Computed values

compound & system & theory & remark & result \\
\hline
bare (110) face of molybdenum & reaction [O]* + MoCl5 → Cl* + [O]MoCl4 at a full inhibitor layer of butanoic acid (bound by nPrCOOH → C4H7O* + O* + ½ H2; 3.9 per nm²), 1.54 nm² cell, gas at 10 Pa & transition-state theory on optB88-vdW//r2SCAN+rVV10 & not checked against measurements; with estimated vibrations & log10 of the reverse rate constant in s⁻¹ (400 °C) 4.9; Arrhenius activation energy of desorption of the gaseous product (400 °C) 1.38 eV; log10 of the rate constant of desorption of the gaseous product in s⁻¹ (400 °C) 7.4; log10 of the reaction probability per collision (400 °C) -3.1 \\
amorphous HfO2 with 6.7 OH per nm² & reaction [C6H13S]* + Hf(NMe2)4 → NMe2* + [C6H13S]Hf(NMe2)3 (Hf(NMe2)4 = tetrakis(dimethylamido)hafnium) at a full inhibitor layer of hexanethiol (bound by HexSH + OH* → C6H13S* + H2O; 4.2 per nm²), less one molecule per cell,, 1.19 nm² cell, gas at 10 Pa & transition-state theory on HSE06-D3(BJ)//r2SCAN+rVV10 & not checked against measurements; from a constrained structure, not a true saddle; in the adsorbed product the ligand only bridges to the surface; one patch of a glass that a learned potential made; the constraint may raise the top; with estimated vibrations & log10 of the reverse rate constant in s⁻¹ (250 °C) 9.6 \\
bare W(110) & reaction Mo(MeCp)(CO)2(NO) → O* + C8H7MoNO2* (Mo(MeCp)(CO)2(NO) = dicarbonyl(methylcyclopentadienyl)(nitrosyl)molybdenum) at a full inhibitor layer of acetic acid (bound by AcOH → C2H3O2* + ½ H2; 7.4 per nm²), less one molecule per cell,, 1.48 nm² cell, gas at 10 Pa & transition-state theory on rev-vdW-DF2//r2SCAN+rVV10 & not checked against measurements; a product has no bond to the surface, and might desorb; its electronic state is in doubt; with estimated vibrations & log10 of the reverse rate constant in s⁻¹ (250 °C) -12.2 \\
clean TiN(100) surface & reaction Mo(NMe2)4 → C8H23MoN4* + H* (by C-H scission, on the surface's metal atoms; Mo(NMe2)4 = tetrakis(dimethylamido)molybdenum) at a full inhibitor layer of bis(dimethylamino)dimethylsilane (bound by SiMe2(NMe2)2 → SiC4H12N* + C2H6N*; 1.1 per nm²), 1.78 nm² cell, gas at 10 Pa & transition-state theory on r2SCAN+rVV10 & not checked against measurements; its electronic state is in doubt; other bonds change too; with estimated vibrations & log10 of the reverse rate constant in s⁻¹ (250 °C) 2.3 \\
amorphous SiO$_{2}$ surface bearing 4.1 OH groups per nm² & reaction O-H* + Hf(OtBu)4 → O-Hf(OtBu)3* + tBuOH (Hf(OtBu)4 = tetrakis(tert-butoxo)hafnium) at a full inhibitor layer of bis(dimethylamino)dimethylsilane (bound by SiMe2(NMe2)2 + H* → SiC4H12N* + C2H7N; 2.1 per nm²), less one molecule per cell,, 1.45 nm² cell, gas at 10 Pa & transition-state theory on rev-vdW-DF2//r2SCAN+rVV10 & not checked against measurements; one patch of a glass that a learned potential made; the reference layer relaxed to a lower form; the slab has a lower form; with estimated vibrations & log10 of the reverse rate constant in s⁻¹ (250 °C) 10.1; log10 of the reaction probability per collision (250 °C) -7.6 \\
hydroxylated m-ZrO$_{2}$(-111), bridging OH coverage 4.5 nm⁻² & reaction Hf(NO3)4 → Hf(NO3)3* + NO3*, 1.33 nm² cell, gas at 10 Pa & transition-state theory on optB88-vdW//r2SCAN+rVV10 & r2SCAN+rVV10 missed its lab check on sticking probabilities; a higher saddle may lie on the way & log10 of the reverse rate constant in s⁻¹ (250 °C) 8.4 \\
bare (0001) face of cobalt & reaction CoCp2 → Co(C5H5)* + C5H5* (CoCp2 = bis(cyclopentadienyl)cobalt), 0.84 nm² cell, gas at 10 Pa & transition-state theory on optB88-vdW//r2SCAN+rVV10 & r2SCAN+rVV10 missed its lab check on sticking probabilities; from a constrained structure, not a true saddle; with estimated vibrations & log10 of the reverse rate constant in s⁻¹ (250 °C) -6.9; log10 of the reaction probability per collision (250 °C) 0.0 \\
amorphous WO3 with 4.1 OH per nm² (a model of tungsten's native oxide) & reaction O-H* + Ru(EtCp)2 → O-Ru(EtCp)* + EtCpH (Ru(EtCp)2 = bis(ethylcyclopentadienyl)ruthenium) at a full inhibitor layer of acetic acid (bound by AcOH + OH* → C2H3O2* + H2O; 3.4 per nm²), 1.46 nm² cell, gas at 10 Pa & transition-state theory on HSE06-D3(BJ)//r2SCAN+rVV10 & not checked against measurements; from a constrained structure, not a true saddle; one patch of a glass that a learned potential made; with estimated vibrations & log10 of the reverse rate constant in s⁻¹ (250 °C) -2.6 \\